Formula & Case & Theory & Remark & Result \\
\hline
glassy InGaZnO$_4$ & O atom (of a hydroxyl; neighbours In at 2.13 Å (which has 5 O), In at 2.17 Å (6 O); H at 0.985 Å; 0.98 Å from the defect) at an O vacancy holding two H (charge 0; as one H on metal and a hydroxyl; the missing O was bonded to 3 In; nearest metals In at 2.0 Å, In at 2.1 Å, In at 2.3 Å, Zn at 3.0 Å and Zn at 3.2 Å) & LAK ΔSCF on r²SCAN geometries & a learned potential made the glass; it may ionize in a larger cell; includes a lasting rearrangement of the glass & O 1s chemical shift in binding energy, referenced to the average of all O sites in the defect-free film 1.23 eV \\
low quartz (silica) & aluminum–aluminum complex (Al$_\text{Si}$–Al$_\text{Si}$), charge -1, spin 1/2, about C1 symmetry, nucleus: Si with 4 O at 1.58 to 1.62 Å, 3.92 Å from the atom with the most spin & r²SCAN on HSE06 geometries & the isotropic part lacks core polarization & Si-29 contact hyperfine constant 2.59 MHz; axial component b of the ²⁹Si hyperfine tensor (A∥ = a + 2b) -0.46 MHz \\